First-principles data

Formula; Symmetry; Theory; Self-consistent r2SCAN anisotropy field [T]; κ (magnetic hardness, r2SCAN, self-consistent); Self-consistent r2SCAN energy-product limit [kJ/m³]; Magnetization μ_0M (r2SCAN) [T]
iron carbide; No. 167; r²SCAN; 1.3; 0.57; 788; 1.99
Cr₃CoTe₆; No. 163; r²SCAN; 14.1; 4.00; 39; 0.44
Fe₃Ta; No. 63; r²SCAN; 8.0; 1.77; 323; 1.27
CoFe₅GeP₂; No. 6; r²SCAN; 1.2; 0.70; 319; 1.27
Al₂CoMn₅Ta₄; No. 12; r²SCAN; 43.4; 10.04; 9; 0.22
ZrCo3; R-3m; r²SCAN; 3.8; 1.55; 129; 0.80